[GGA-PBEsol] hexagonal MnFe (P-6m2), (11-20) facet, 6.1 Å film (remark: doubtful): theoretical VBM–CBM gap = 0.00 eV
[vdW-DF-cx] tetragonal HfCuGe2 (P4/nmm) (remark: doubtful: it includes the strain energy of another functional's geometry): formation energy per atom = -0.42 eV per atom
[GGA-PBEsol] orthorhombic ordered CoGe1.5Sn0.5 (Aem2): theoretical VBM–CBM gap = 0.00 eV
[r²SCAN+rVV10] monoclinic SrYF5 (C2/c), Cd-on-Y substitution, 1 in 4: cell spin magnetic moment = 1 μ_B, highest spin magnetic moment among all atomic sites = 0.465 μ_B
[vdW-DF] orthorhombic AlInCu (Ima2): DOS within ~0.4 eV of EF = 0.377 states/eV per atom, enthalpy of mixing ΔH_mix from the I4/mcm end members Al2Cu and In2Cu = 78.42 meV/atom
[PBEsol+DMFT] Y2Pt4InAl, (10-10) film, about 8 Å thick, with Co for the outermost Pt: largest local d moment surviving at long times in the paramagnet = 1.022 μ_B, maximum equal-time d-shell moment = 1.605 μ_B, quasiparticle mass enhancement = 2.542
[mBEEF] tetragonal Pb6CdTe7 (I4/mmm), neutral Cd-on-Pb antisite (site 1 of 3), 28-atom cell: theoretical largest gap near EF = 0.334 eV, theoretical energy separation between the highest filled and lowest empty states = 0.334 eV
[HSE] triclinic CuNbO3 (P-1), (010) facet, 9.0 Å film (remark: doubtful: it includes the strain energy of another functional's geometry): E_surf = 0.55 J/m2
[GGA-PBEsol] hexagonal TiZnGa (P-6m2), (11-20) facet, 8.4 Å film: E_surf = 1.63 J/m2
[HSE] orthorhombic Ba2PdCu3Sb4 (C222) (remark: doubtful): DOS within ~0.4 eV of EF = 0.310 states/eV per atom
[r²SCAN] trigonal Ta2Nb3V2N7 (P3m1): theoretical energy separation between the highest filled and lowest empty states = 0.000 eV
[SCAN+rVV10] cubic MoAl12 (Im-3), Nb-on-Al substitution, 1 in 48 (remark: doubtful: it includes the strain energy of another functional's geometry): substitutional energy = 0.43 eV
[PET-OMat-S (machine-learned potential)] rhombohedral CoAlF6 (R-3): minimum optical phonon frequency ω_min at the Γ point (imaginary modes negative) = 108.7 cm⁻¹
[HSE] SnSi3CGe3 (Amm2), (010) surface, 16.5 Å film: electron work function = 4.67 eV
[PET-MAD-S 1.6 (machine-learned potential)] tetragonal ordered CdSn0.5Ge0.5P2 (I-4), (100) facet, 5.8 Å film: E_surf = 0.70 J/m2
[MS-PBEl] rhombohedral Ba3As (R-3m), (11-20) facet, 4.6 Å film: electron work function = 2.04 eV
[HSE] hexagonal ordered Zr2CSi0.5Sn0.5 (P-6m2), neutral Si-on-C antisite, 32-atom cell: DOS within ~0.4 eV of EF = 0.286 states/eV per atom
[HISS+SOC] double perovskite Ca2ScSbO6: theoretical smallest direct gap = 7.050 eV
[PET-OMAD-S (machine-learned potential)] half-Heusler LiZnAs (F-43m): volume = 16.9 A^3/atom
[GGA-PBEsol] AgCd2GaS4 (I-42m), (100) surface, 5.7 Å film: theoretical smallest direct gap = 1.639 eV; vs observed: bulk AgCd2GaS4 (orthorhombic, Pmn21): optical gap = 2.15 eV (300 K)
[WC] tetragonal MgYAu2 (P4/mmm), (110) facet, 9.6 Å film (remark: doubtful: it includes the strain energy of another functional's geometry): E_surf = 0.96 J/m2
[MACE-MPA-0 (machine-learned potential)] Ca3S5O (Imm2): volume = 22.9 A^3/atom
[GGA-PBEsol] orthorhombic IrRh (Pmmn), (110) facet, 11.0 Å film: E_surf = 2.59 J/m2
[M06-SX] orthorhombic UMnO4 (Imma) (remark: doubtful): theoretical largest gap near EF = 1.806 eV